First-principles data

crystal, system, theory, remark, Ea (forward) [eV], "back-reaction barrier, Eb,rev [eV]", "reaction energy, ΔE [eV]"
trivalent Si center back-bonded to two N atoms and one O atom near the Si(001)/Si2N2O interface, "3.4 Å into the amorphous Si2N2O from interface 2, total charge 0, reaction: Si-H + H2O → Si-OH + H2", HSE06, one path at one site in one model; not checked against measurements, 1.89, 2.33, -0.44